Calculated properties

α-Al2O3 in R-3c, pair made of a substitutional Mg impurity at the Al site and a substitutional Zn impurity at the Al site, charge +1, spin 3/2, about C1 symmetry, nucleus: Al with 6 O at 1.83 to 1.99 Å, 6.6 Å from the atom with the most spin
functional: PBEsol on HSE06 geometries
quadrupole coupling constant CQ(²⁷Al): -2.58 MHz
site spin magnetisation (Voronoi-cell integration): -0.004 electrons

AlN, substitutional Ru impurity at the Al site, charge 0, spin 1/2, about C1 symmetry, nucleus: Al with 4 N at 1.86 to 1.89 Å, 3.21 Å from the atom with the most spin
functional: r²SCAN on HSE06 geometries
quadrupole coupling constant CQ(²⁷Al): -2.06 MHz
site spin magnetisation (Voronoi-cell integration): 0.015 electrons